DFT results

| crystal | symmetry | case | method | largest spin moment on one atom [μB] |
|---|---|---|---|---|
| CuCrS2 (copper chromium disulfide) | R3m | (11-20) face, d_slab = 6.9 Å | GGA-PBEsol | 2.743 |